crystal & system & method & remark & decrease in IR intensity per cell (single-line equivalent, matched by peak height) [km/mol] \\
\hline
amorphous SiO$_{2}$ with 4.1 OH/nm² & loss peak (mostly the bend of OH bonded to Si) in the infrared difference spectrum (after less before, reacting groups only, field normal to the surface, 20 cm-1 line width) of the step O-SiHCl2* + H2O → O-SiHCl(OH)* + HCl (earlier: SiHCl3 binds at O-H and loses Cl as HCl), 1.5 nm² surface cell & r2SCAN+rVV10 & not checked against measurements; one small patch, and a learned potential made the glass; the product may have lower forms & 96 \\
otherwise clean Si(111)-2×2 with adatoms & loss peak (mostly the Ge-H stretch of GeH bonded to three Si) in the infrared difference spectrum (after less before, reacting groups only, field normal to the surface, 20 cm-1 line width) of the step Cl* + H* → HCl(g) (at an adatom and the nearest rest atom (Si-Cl and Ge-H)), 1.5 nm² surface cell & r2SCAN+rVV10 & not checked against measurements; the product may have lower forms & 11 \\